crystal  space group  system  theory  remark  result  observed
Nb4AlC3  P63/mmc  -  PBEsol  -  mean surface energy of the equilibrium shape 2.481 J/m²; share of the equilibrium shape on its main form of face 41 %; flatness of the equilibrium shape 1; elongation of the equilibrium shape 1.09; sphericity of the equilibrium shape 0.93; formation energy of a 5 nm particle -0.383 eV per atom  -
KPdGa2Ge  C2221  -  r²SCAN+rVV10  -  mean surface energy of the equilibrium shape 0.76 J/m²; share of the equilibrium shape on its main form of face 20 %; flatness of the equilibrium shape 1.025; elongation of the equilibrium shape 1.02; sphericity of the equilibrium shape 0.96; formation energy of a 5 nm particle -0.147 eV per atom  -
La2Zr2O7 pyrochlore  -  face: (1 1 1)  r²SCAN  with most of the surface rearranged  mean surface energy of the equilibrium shape 1.24 J/m²; share of the equilibrium shape on its main form of face 100 %; flatness of the equilibrium shape 1; elongation of the equilibrium shape 1; sphericity of the equilibrium shape 0.93; formation energy of a 5 nm particle -3.657 eV per atom  -
La2Pd6B  Fm-3m  -  r²SCAN  -  mean surface energy of the equilibrium shape 1.004 J/m²; flatness of the equilibrium shape 1; elongation of the equilibrium shape 1; sphericity of the equilibrium shape 0.91; formation energy of a 5 nm particle -0.605 eV per atom  -
Hf3SnN  Cmcm  -  r²SCAN  -  mean surface energy of the equilibrium shape 1.63 J/m²; share of the equilibrium shape on its main form of face 41.1 %; flatness of the equilibrium shape 1.02; elongation of the equilibrium shape 1.2; sphericity of the equilibrium shape 0.93; formation energy of a 5 nm particle -0.777 eV per atom  -
Ti4AlSi7  Pmm2  -  r²SCAN  -  mean surface energy of the equilibrium shape 1.78 J/m²; share of the equilibrium shape on its main form of face 33 %; flatness of the equilibrium shape 1.001; elongation of the equilibrium shape 1.1; sphericity of the equilibrium shape 0.94; formation energy of a 5 nm particle -0.353 eV per atom  -
Ni2MnTe3  P63/mmc  -  r²SCAN  with most of the surface rearranged  mean surface energy of the equilibrium shape 0.19 J/m²; share of the equilibrium shape on its main form of face 68 %; flatness of the equilibrium shape 4.722; elongation of the equilibrium shape 1; formation energy of a 5 nm particle -0.204 eV per atom  -
Co  Fm-3m  -  r²SCAN  -  mean surface energy of the equilibrium shape 2.489 J/m²; share of the equilibrium shape on its main form of face 49 %; flatness of the equilibrium shape 1; elongation of the equilibrium shape 1; sphericity of the equilibrium shape 0.94; formation energy of a 5 nm particle 0.214 eV per atom  mean surface energy = 1.95 J/m² (solid-vapour, near melting point)
Sc2Zr3N4  C2/m  -  r²SCAN  -  mean surface energy of the equilibrium shape 1.53 J/m²; share of the equilibrium shape on its main form of face 66.2 %; flatness of the equilibrium shape 1.01; elongation of the equilibrium shape 1.08; sphericity of the equilibrium shape 0.82; formation energy of a 5 nm particle -1.647 eV per atom  -
As2Te2S  R-3m  -  LDA  -  mean surface energy of the equilibrium shape 0.26 J/m²; share of the equilibrium shape on its main form of face 54 %; flatness of the equilibrium shape 3.12; elongation of the equilibrium shape 1; sphericity of the equilibrium shape 0.76; formation energy of a 5 nm particle -0.019 eV per atom  -
Sc4HfN5  Immm  -  PBEsol  -  mean surface energy of the equilibrium shape 1.457 J/m²; flatness of the equilibrium shape 1; elongation of the equilibrium shape 1; sphericity of the equilibrium shape 0.81; formation energy of a 5 nm particle -1.948 eV per atom  -
Sc5TaC4  C2  -  r²SCAN  -  mean surface energy of the equilibrium shape 1.508 J/m²; share of the equilibrium shape on its main form of face 54 %; flatness of the equilibrium shape 1.07; elongation of the equilibrium shape 1.02; sphericity of the equilibrium shape 0.87; formation energy of a 5 nm particle -0.472 eV per atom  -